Computed values

Na on Cd's site at the I2 stacking fault on (0001) in CdSe (P63mc) (charge -1) was studied in r²SCAN (VASP), where its Bader charge of Na at the site nearest the fault plane equals 0.8 e, its minimum Na–Se separation for the site nearest the fault plane equals 2.746 Å, its distance of the Na atom from its nominal position when occupying the site nearest the fault plane equals 0.02 Å, its Bader charge of Na far from the fault equals 0.8 e, its d_min(Na–Se) far from the fault equals 2.750 Å and its off-center displacement of Na far from the fault equals 0.03 Å. Within r2SCAN, Na on Ta's site in amorphous Ta4N (mean over sites) (remark: a learned potential made the glass) is found to have a net atomic charge of Na from Bader analysis of 0.73 e, a V_Bader(Na) of 6.8 Å^3, a magnetic moment per Na atom of 0 Bohr magnetons and a nearest-neighbor distance of Na of 2.25 Å. Sodium diffusing by the vacancy mechanism in cubic AlMo₃ (Pm3̄n, No. 223) (Mo-site substitutional–vacancy pair, vacancy also on the Mo site) was studied in r2SCAN, where its q_Bader(Na) at the transition state equals 0.71 e, its local magnetic moment on Na in the transition state equals 0 Bohr magnetons, its V_rel (saddle point) equals 3.7 Å^3, its shortest Na-Mo interatomic distance at the saddle point equals 2.57 Å and its shortest Na-Al interatomic distance at the saddle point equals 2.72 Å.